DFT results

| Formula | Space group | Case | Theory | Ionization potential [eV] |
|---|---|---|---|---|
| sodium yttrium fluoride (11$\bar{2}$0) | R$\bar{3}$m | 5.9 Å thick | PBE0@PBE | 10.26 |